Calculated properties

* Mg₅Zr₃ (space group I4/mmm, tetragonal), -1.5% biaxial strain in the (001) plane: MACE-MPA-0 (machine-learned potential) strain energy per atom 2.981 meV per atom, average in-plane normal stress (+ tensile, − compressive) -1.479 GPa
* In3Al3Se2Te4 (space group Cm), -0.5% biaxial strain in the (001) plane: r²SCAN+D3(BJ) strain energy per atom 0.302 meV per atom, average in-plane normal stress (+ tensile, − compressive) -0.274 GPa
* Hf₂TaCo₉ (space group R3̄m, rhombohedral), +2.25% biaxial strain in the (0001) plane: PET-OMAD-S (machine-learned potential) strain energy per atom 16.88 meV per atom, average in-plane normal stress (+ tensile, − compressive) 9.410 GPa
* Ca₂PbCl₆ (space group P3̄1m, trigonal), -0.75% biaxial strain in the (0001) plane: rev-vdW-DF2 strain energy per atom 0.581 meV per atom, average in-plane normal stress (+ tensile, − compressive) -0.373 GPa
* Fe₂Pd₃Ni₃ (space group Pmmm, orthorhombic), -3% biaxial strain in the (001) plane: DFT-LDA strain energy per atom 21.09 meV per atom, average in-plane normal stress (+ tensile, − compressive) -9.980 GPa
* Mg3Au2Zn (space group Cmmm), -1% uniaxial strain along [010]: r2SCAN meta-GGA strain energy per atom 0.668 meV per atom, axial stress under uniaxial loading (tensile positive) -1.063 GPa
* Sn (space group Cmcm, orthorhombic), +3% biaxial strain in the (001) plane, other dimensions held: r²SCAN+D3(BJ) strain energy per atom 19.85 meV per atom, average in-plane normal stress (+ tensile, − compressive) 2.600 GPa
* KAuPSe3 (space group C2/m), +1.2% uniaxial strain along [100]: DFT (PBEsol) strain energy per atom 0.232 meV per atom, axial stress under uniaxial loading (tensile positive) 0.280 GPa